Computed values

When the complex formed by a Ti dopant on a Hf site and a Si dopant on a Hf site in m-HfO2 (q = 0) is calculated with r2SCAN, the Bader charge of O (one atom 3.0 Å from the defect's centre) is -1.50 e, the Bader charge of O (one atom 3.2 Å from the defect's centre) is -1.29 e, the Bader charge of O (one atom 3.5 Å from the defect's centre) is -1.29 e, the Bader charge of O (one atom 3.6 Å from the defect's centre) is -1.46 e, the Bader charge of O (one atom 3.7 Å from the defect's centre) is -1.20 e and the Bader charge of O (one atom 4.1 Å from the defect's centre) is -1.32 e.

When a surface O atom (bonded to 3 Al, and to Si of the adsorbate; 0.1 Å above the adsorbate-free surface's top heavy atom) beside intact adsorbed SiF2 on Al2O3(0001) (α phase, clean surface) (adsorbate coverage of 0.73 per nm²) is calculated with r2SCAN on r2SCAN+rVV10 geometries (remark: partly dissociated, with a bond stretched by over 18%; at best metastable, as a reacted form is lower), the Bader charge of O (ground state) is -1.68 e and the Bader charge of O (with the core hole, counting its charge) is -0.98 e.